At the TASK on r²SCAN geometries level, the F-43m SiGe host with thallium incorporated at 1.56% of the silicon lattice positions (3.7×10²⁰ cm⁻³) (ordered alloy, periodic dopants in charge state q = 0, undoped lattice parameters from r2SCAN, w/o SOC) (remark: not checked against measurements) shows a depth of the Fermi level below the VBM (pristine host, same hole density, compensating jellium) of 0.213 eV.
According to HSE06, C on Si's site with added F near the interface of nitrided SiO2 on the polar faces of 4H-SiC (3.2 Å from interface 1 into the 4H-SiC, Si-face (0001) 4H-SiC in contact with nitrided SiO$_{2}$) (remark: one site in one model; the passivant doesn't stay bonded at the defect; not checked against measurements) has a binding energy E$_{b}$ referenced to an isolated F atom, positive for a bound state, with the defect charge unchanged at +1 of 2.06 eV and an energy required to remove the bound F as a free atom when the Fermi level lies at the 4H-SiC valence band maximum (VBM) of 2.06 eV.
According to r²SCAN on r²SCAN+rVV10 geometries, a freestanding (111)-oriented cubic fluorite CeO$_{2}$ (Fm-3m) film 5 cation layers thick (HCl adsorbed on both faces, 3 per 51 Å² on each) (remark: not checked against measurements; sensitive to the arrangement of H) has an absolute difference in E$_{vac}$ between the top and bottom surfaces of 0.00 eV.
According to r²SCAN, N on O's site in amorphous In-Ga oxide (In:Ga = 1:5) (charge -1, as a nitride ion, with N bonded to Ga at 1.84 Å, Ga at 1.84 Å, In at 2.02 Å) (remark: a learned potential made the glass) has a highest harmonic vibrational frequency of the defect atoms (host fixed) of 851 cm-1 and a net charge on that N (Bader partitioning) of -1.57 e.
At the r²SCAN molecular dynamics level, one impact of a neutral 50 eV Ar atom on bare α-quartz SiO$_{2}$(0001) with a siloxane-bridged termination (incidence ⊥ surface, top-layer O 1.66 Å off the incident axis, another O 1.59 Å off it at depth 0.2 Å, slab T = 0 K, depth from the top host atom (+ below, − above)) (remark: the total energy wasn't well conserved; one trajectory, not a mean) shows a kinetic energy of the target slab 549.8 fs into the simulation of 4.99 eV.
At the HSE06 level, interstitial hydrogen near the interface between Si$_{3}$N$_{4}$ and Si(111) (site in a-Si$_{3}$N$_{4}$ at 3.1 Å from interface no. 2, coordinated by 2 Si in the +1 state and by 1 Si in the -1 state) (remark: one site in one model; shallow levels aren't counted; includes a wider rearrangement of the stack) shows a charge state stable for all Fermi levels in the Si band gap of 1 e.
According to HSE06 on r²SCAN geometries, an In atom (with a share of the trapped electrons; neighbours O at 2.18, 2.19, 2.23 and 2.24 Å; nearest metal Ga at 2.69 Å; 3.87 Å from the defect) at an O vacancy holding one H (charge -1; as H on metal; the missing O was bonded to 1 In, 1 Ga and 2 Zn; nearest metals Zn at 1.8 Å, Zn at 1.9 Å, Ga at 2.1 Å, In at 2.4 Å and In at 3.4 Å) in amorphous In-Ga-Zn oxide (In:Ga:Zn = 2:3:1) (remark: such values missed their lab check, which had only other elements; a learned potential made the glass; metals trap two of the electrons, and in HSE06 such forms are almost never as stable as charge +1) has a nuclear quadrupole interaction constant C_Q(¹¹⁵In) of -175 MHz and a η$_{Q}$ of 0.83.
According to r²SCAN+rVV10//rev-vdW-DF2, the reaction ScCp3* → Sc(cyclo[CCHCHCHCH])Cp2* + H* on Al/Sc-terminated Al3Sc(111) precovered with 6.9 H per nm² (lateral cell area: 2.03 nm²) (remark: the same calculation in rev-vdW-DF2 missed its lab check on clean surfaces' barriers; the surface itself rearranges; the search may have missed a lower arrangement of the layer; only an estimate, as no saddle converged) has a forward barrier E$_{a}$,fwd, referenced to the adsorbed reactant of 0.71 eV and a transition-state energy relative to that on the clean surface, both referenced to the gas phase of 0.16 eV.
At the HSE06 on r²SCAN geometries level, a Ga atom (with a share of the trapped electrons; neighbours O at 1.90, 1.93 and 1.96 Å; nearest metal Ga at 2.43 Å; 1.86 Å from the defect) at an O vacancy holding one H (charge -1; as H on metal; the missing O was bonded to 3 Ga; nearest metals Ga at 1.9 Å, Ga at 1.9 Å, Ga at 2.0 Å, Ga at 2.6 Å and Ga at 3.2 Å) in non-crystalline Ga$_{2}$O$_{3}$ (remark: such values missed their lab check; a learned potential made the glass; metals trap two of the electrons) shows a ⁷¹Ga quadrupole coupling constant (C_Q) of -33.8 MHz and a η$_{Q}$ of 0.36.
According to r²SCAN-D4//ωB97X-D3(BJ), the gas-phase abstraction Cu(Me-amd) + O → Cu(CH3NC(CH2)NCH3) + OH (Me-amd: N,N'-dimethylacetamidinate) (remark: the same calculation in ωB97M-V missed its lab check on activation energies; the saddle lies below the separated products) has a 298 K activation enthalpy for the triplet channel measured from the separated-reactant asymptote of -217.7 kJ mol⁻¹.
At the r²SCAN level, a complex of K at the Sn position and H in an interstitial position (K$_{\mathrm{Sn}}$–H$_{\mathrm{i}}$) in romarchite (SnO) (net charge 0 e) shows a Bader atomic charge at a single O site (distance to defect centre: 0.9 Å) of -1.32 e, a Bader atomic charge at a single Sn site (distance to defect centre: 2.5 Å) of 1.30 e, an O Bader charge (mean of 2 atoms, 2.6 Å from defect centre) of -1.31 e, a Sn Bader charge (mean of 2 atoms, 2.6 Å from defect centre) of 1.31 e, a Bader atomic charge at a single O site (distance to defect centre: 3.0 Å) of -1.32 e and a Bader atomic charge at a single O site (distance to defect centre: 3.1 Å) of -1.32 e.
According to r²SCAN+rVV10, a 6-layer stack of BN in Ab Bc Ca Bc Ca Bc stacking (sites lettered from the bottom, anions in capitals) (remark: not checked against measurements) has an avg. ESP at layer 5 atoms minus avg. ESP at layer 4 atoms (bottom-up numbering) of 114.4 mV, an interlayer charge transfer (electrons moving from layer 4 up to layer 5) of -3.27 ×10¹² cm⁻², an avg. ESP at layer 6 atoms minus avg. ESP at layer 5 atoms (bottom-up numbering) of -139.2 mV and an interlayer charge transfer (electrons moving from layer 5 up to layer 6) of 3.29 ×10¹² cm⁻².
According to optB86b-vdW on r²SCAN geometries, Au migration by the vacancy mechanism in NbN (space group P-6m2) (on Nb's site, paired with a vacancy of Nb) (remark: not checked against measurements) has a binding energy of the solute–vacancy pair (positive values mean binding) of 0.35 eV.
At the PBEsol ΔSCF on r²SCAN+rVV10 geometries level, a C atom (bonded to H, 2 C and Pt; one of 2 alike) of intact adsorbed Pt(MeCp)Me3 on bare Si(100), with buckled dimers (p(2×2)) (coverage 0.85 per nm²) (remark: not checked against measurements; partly dissociated, with a bond stretched by over 18%; at best metastable, as a reacted form is lower) shows a core-level C 1s binding-energy shift (relative to C bonded to H, 2 C and Pt in gaseous Pt(MeCp)Me3, a mean over 2 such atoms) of -0.53 eV.
At the r²SCAN level, an O atom (bonded to 3 In and 1 Ga; 2.50 Å from the defect) at an O vacancy holding one H (charge -1; as H on metal; the missing O was bonded to 2 In and 1 Ga; nearest metals Ga at 1.9 Å, In at 2.3 Å, In at 2.3 Å, In at 3.3 Å and In at 3.5 Å) in a-InGaZnO (In:Ga:Zn = 3:2:1) (remark: such values missed their lab check; a learned potential made the glass; it may ionize in a larger cell; metals trap two of the electrons, and in HSE06 such forms are almost never as stable as charge +1) shows a C_Q(¹⁷O) of 3.32 MHz and a η$_{Q}$ of 0.06.
According to HSE06, a complex of Mg at the Al position and Si at the Al position (Mg$_{\mathrm{Al}}$–Si$_{\mathrm{Al}}$) in rhombohedral perovskite LaAlO$_{3}$ (lowest-energy configuration for each charge state) (remark: rough, as the host's stress is far from linear; the supercell may bias an open shell's anisotropy; not checked against measurements) has a lowest principal value of the force dipole tensor at defect charge q = +2, Fermi level at the top of the valence band (positive when it dilates the crystal) of -1.3 eV, an intermediate principal value of the force dipole tensor (elastic dipole, positive for dilation of the crystal) in the +2 charge state, E$_{F}$ at the valence band top of 5.5 eV and a largest principal value of the elastic dipole tensor in charge state +2 with the Fermi level at the VBM (positive for lattice expansion) of 11.9 eV.